DFT results

Compound	Space group	Case	Method	Remark	Formation energy [eV]
monoclinic Zn2SeTe	#8	neutral Li_i center, 36-atom cell, μ_i = μ_i(pure element)	r2SCAN meta-GGA	doubtful: it includes the strain energy of another functional's geometry	0.5